Computed values

## oxygen vacancy (V_O) in the vicinity of the HfO₂/Si(001) interface, interface 2 (bottom Si(001) face against a-HfO₂), d = 6.6 Å into the HfO₂, site bonded to 3 Hf atoms
HSE06 hybrid DFT results
remark: one site in one model
net spin moment (charge state 0): 0.00 μB
shortest distance across the vacancy, Hf-Hf (charge state 0): 3.27 Å

## the aqueous equilibrium [Fe(H2O)6]²⁺ + C6H5O7³⁻ ⇌ [Fe(C6H5O7)(H2O)3]⁻ + 3 H2O, ligand, in any protonation state: citrate
PBE0-D3(BJ)/SMD//B3LYP-D4 with no outer waters results
remark: the same calculation in ωB97M-V/SMD missed its lab check; the method's mean absolute error on like measurements is 8.8 log units
log10 of the binding constant at 25 °C: 20.4

## a-In–Ga–Zn–O with cation ratio In:Ga:Zn = 1:3:6, O atom (bonded to 1 In, 1 Ga and 2 Zn; 2.57 Å from the defect) at an O vacancy (charge 0; the missing O was bonded to 1 In, 2 Ga and 1 Zn; nearest metals Ga at 1.6 Å, Ga at 1.7 Å, Zn at 1.8 Å, In at 2.8 Å and Ga at 3.2 Å)
LAK on r2SCAN geometries results
remark: such values missed their lab check; a learned potential made the glass
quadrupole coupling C_Q of ¹⁷O: -2.69 MHz

## bare Ir(111), Cl atom (in AlCl2; bonded to Al) of the adsorbed product of the step AlCl3 → AlCl2* + Cl*, coverage 0.98 per nm²
r2SCAN ΔSCF on r2SCAN+rVV10 geometries results
remark: not checked against measurements; the product may have lower forms
core-level Cl 2p3/2 binding-energy shift (relative to Cl bonded to Al in gaseous AlCl3, after adding the adsorbate-free surface's work function): -2.57 eV
initial-state part of the Cl 2p3/2 shift (relative to Cl bonded to Al in gaseous AlCl3, after adding the adsorbate-free surface's work function): -0.48 eV
final-state (screening) part of the Cl 2p3/2 shift (relative to Cl bonded to Al in gaseous AlCl3, after adding the adsorbate-free surface's work function): -2.09 eV

## an isolated pair of neutral Be and V atoms, lowest electronic state found, head-on collision, by centre-of-mass energy
scalar-relativistic r2SCAN results
remark: not checked against measurements
distance of closest approach (at 300 eV): 0.4608 Å
distance of closest approach (at 1000 eV): 0.2851 Å
distance of closest approach (at 3000 eV): 0.1658 Å

## amorphous SiO₂ bearing 4.1 OH groups per square nanometer, Cl atom (bonded to Nb; Cl-Nb 2.33 Å; one of 4 alike) of intact adsorbed NbCl5, adsorbed at a surface density of 0.69 × 10¹⁴ per cm²
r2SCAN+rVV10 results
remark: one small patch, and a learned potential made the glass; the surface is metastable, as it has a lower form
height above the adsorbate-free surface's top heavy atom: 1.6 Å

## fluorinated rutile SnO2(110), with 9.3 F per nm², reaction Sn(hfac)3* + F* → Sn vacancy + SnF(hfac)3(g) at a top Sn atom (originally bonded to 5 O and 1 F), 1.29 nm² cell
RPBE//r2SCAN+rVV10 results
remark: not checked against measurements; a state may be metastable; crowded by its periodic images; sensitive to the slab's thickness
desorption energy of the etch product: -0.83 eV

## amorphous In-Ga-Zn oxide (In:Ga:Zn = 5:1:6), Zn atom (bonded to 4 O; 3.79 Å from the defect) at interstitial H (charge -1; as H on metal; nearest metals In at 2.1 Å, In at 2.2 Å, In at 2.2 Å, In at 2.9 Å and Zn at 2.9 Å)
LAK on r2SCAN geometries results
remark: such values missed their lab check; a learned potential made the glass; usually not the lowest form at this charge
quadrupole coupling C_Q of ⁶⁷Zn: 17.0 MHz

## Si₂N₂O (space group Cmc2₁), point defect N_O, charge +1, spin 1, about Cs symmetry, nucleus: N with 3 Si at 1.69 to 1.74 Å, 2.79 Å from the atom with the most spin, mean of 2 alike
HSE06 hybrid DFT results
remark: HSE06, which gave the structure, may spread the hole too far
isotropic ¹⁴N hyperfine coupling a: 0.71 MHz
axial ¹⁴N hyperfine coupling b (A∥ = a + 2b): 1.53 MHz
quadrupole coupling eQVzz/h of ¹⁴N: -1.73 MHz
field-gradient asymmetry η: 0.06
net spin on the atom (in its Voronoi cell): 0.050 electrons
net s spin on the atom (in its PAW sphere): 0.001 electrons

## amorphous Ga-Zn-O with Ga:Zn = 5:1, Ga atom (neighbours O at 1.84, 1.87 and 1.92 Å; nearest metal Ga at 2.98 Å; 1.61 Å from the defect) with the most spin in its sphere at an O vacancy (charge +1; the missing O was bonded to 2 Ga and 1 Zn; nearest metals Ga at 1.6 Å, Zn at 2.0 Å, Ga at 2.5 Å, Ga at 2.8 Å and Ga at 3.2 Å)
r2SCAN meta-GGA results
remark: not checked against measurements; a learned potential made the glass; this method's Ga and In couplings were 30 to 70% too small in two measured radicals; the isotropic part lacks core polarization; this form is never the stable one in HSE06
isotropic ⁶⁹Ga hyperfine coupling: 2942 MHz
principal ⁶⁹Ga hyperfine value (smallest in size): 2863 MHz
principal ⁶⁹Ga hyperfine value (middle in size): 2865 MHz
principal ⁶⁹Ga hyperfine value (largest in size): 3098 MHz

## the third transition state in the aqueous cleavage of the Si-N bond of Si(NHSiH3)2F-NHSiH3 (a cluster model of silicon nitride) by water (helped by NH4⁺), 3 further explicit waters, etchant at 1 mol/L, associative path; at this point: 2 H transfers
B3LYP-D4/C-PCM results
Si-N distance (bond to the leaving group): 1.722 Å
magnitude of the imaginary frequency: 753 cm-1

## bare NiSi (010) substrate (Pnma axes, b < a, c), surface Ni atom (bonded to H and 4 Si, and to Si of the adsorbate; 0.2 Å above the adsorbate-free surface's top heavy atom) beside reacted trisilylamine (split into H7NSi3 (on Ni and Si), H (on Si) and H (on Ni)), adsorbed at a surface density of 0.89 × 10¹⁴ per cm²
PBEsol ΔSCF on r2SCAN+rVV10 geometries results
remark: its lab check passed, but had no case like this; the thin slab distorts; the surface is metastable, as it has a lower form; other products may be lower
core-level Ni 2p3/2 binding-energy shift (relative to the substrate's own line): 0.07 eV